- ordered Ba0.5Ca0.5Au (Fm-3m, no. 225), (110) surface plane, film thickness 8.0 Å: GGA-PBEsol (remark: doubtful) N(E) within ~0.2 eV of EF 0.740 states/eV per atom
- double perovskite LiLa2MoO6: HSE03 calculated widest band gap in the vicinity of the Fermi level 2.238 eV, calculated energy separation between the highest filled and lowest empty states 1.369 eV, highest spin moment of any atom 0.561 Bohr magnetons
- Ba2CaB2S6 (C2/m, no. 12), (100) surface plane, film thickness 14.9 Å: r²SCAN VBM depth below vacuum 4.45 eV
- titanium selenide (Ti2Se3) (R-3c, no. 167), (10-11) surface plane, film thickness 7.8 Å: optPBE-vdW calculated electronic band gap 0.22 eV
- InGaTe3 (Cc), (010) surface, 12.8 Å film: HSE12s conduction band minimum below the vacuum level 4.18 eV
- V-Pd-Au compound VPdAu (I4mm, no. 107), (110) surface plane, film thickness 7.8 Å: LDA (remark: doubtful: it includes the strain energy of another functional's geometry) surface energy σ 2.31 J/m²
- palladium platinum germanide (PdPtGe) (P4/nmm, no. 129): r2SCAN+SOC calculated electronic band gap 0.00 eV
- indium gallium aluminum nitride (In4GaAlN6) (R3, no. 146), neutral vacancy on the In sublattice (site 2 of 2), 24-atom supercell, elemental reference states: HSE (remark: doubtful: it includes the strain energy of another functional's geometry) formation energy E_f 6.03 eV
- NbReS2Te2 (Imm2, no. 44), neutral vacancy on the S sublattice (next to 2 Nb and 1 Re), 36-atom supercell, elemental reference states: r²SCAN formation energy E_f 3.61 eV
- arsenopyrite-type cobalt diantimonide: PBEsol+DMFT largest long-lived d-shell local moment in the paramagnetic state 0.000 Bohr magnetons, maximum instantaneous local moment of a d shell 1.343 Bohr magnetons, quasiparticle mass enhancement 1.196
- ordered inverse spinel magnesium orthotitanate, Ga dopant on a Ti site, 1/4 substitution: vdW-DF-C09 total spin moment per cell 1 Bohr magnetons, highest spin moment of any atom 0.268 Bohr magnetons
- Ta-Nb-Mo compound Ta4NbMo3 (Pmmm, no. 47): GGA-PBEsol N(E) within ~0.4 eV of EF 0.918 states/eV per atom
- Ca-Hf-Zr-Ir compound Ca2HfZr3Ir4 (C222, no. 21): HSE (remark: doubtful: it includes the strain energy of another functional's geometry) ΔEf -0.82 eV per atom
- Ca-Pd-Ga compound Ca2Pd2Ga (C2/c, no. 15), (100) surface plane, film thickness 19.1 Å: GGA-PBEsol calculated electronic band gap 0.00 eV
- CaH2O2 (P-3m1, no. 164), neutral vacancy on the H sublattice, 45-atom supercell, elemental reference states: optB88-vdW (remark: doubtful: it includes the strain energy of another functional's geometry) formation energy E_f 2.96 eV
- iridium palladium nickel silicide (IrPdNi2Si2) (P4mm, no. 99): PBEsol+DMFT largest long-lived d-shell local moment in the paramagnetic state 0.049 Bohr magnetons, maximum instantaneous local moment of a d shell 0.958 Bohr magnetons